Simulation summary

Q: What does DFT-PBEsol give for GaAl₂ (I4/mmm) (uniaxial strain ε = +0.8% along [100]) (remark: doubtful: the k-mesh, or the interpolation on it, may be too coarse)?
A: The cell length c is 11.65 Å, the density is 4.104 g/cm3, the mean NN distance is 2.832 Å, the shortest bond length from Ga to its first coordination sphere is 2.848 Å, the d_max from Ga to its first coordination shell is 2.948 Å and the average strain perpendicular to the loading direction is -0.216 %.